DFT results

According to optB88-vdW//rev-vdW-DF2, Ru(CH$_{2}$CHCH)_ads → Ru_ads + CH$_{2}$CHCH_ads on ruthenium (0001) (remark: the same calculation in rev-vdW-DF2 missed its lab check) has an activation energy from the adsorbed reactant of 0.26 eV. According to optB88-vdW//rev-vdW-DF2, the reaction MoF2* → MoF* + F* on Mo(110) precovered with 3.6 F per nm² (1.12 nm² cell) (remark: the same calculation in rev-vdW-DF2 missed its lab check on clean surfaces' barriers) has an activation energy from the adsorbed reactant of 0.96 eV, an activation barrier for the back reaction starting from separately adsorbed products of 0.73 eV and a coverage-induced shift of the transition-state energy from its clean-surface value, both relative to the gas phase of -0.02 eV. According to optB88-vdW//rev-vdW-DF2, the reaction CH3CHC(O)CHCHCHC* → CH2CHC(O)CHCHCHC* + H* on Rh(111) (remark: the same calculation in rev-vdW-DF2 missed its lab check) has an activation energy from the adsorbed reactant of 0.75 eV. According to rev-vdW-DF2, the bond scission of adsorbed CH$_{2}$OH that gives HCHO* and H* on iridium (111) (remark: this method missed its lab check) has an activation energy from the adsorbed reactant of 0.70 eV.